Computed values

AlCu<sub>2</sub>Pt (space group No. 25) by PET-OMat-S (machine-learned potential) => V/N 13.4 Å³/atom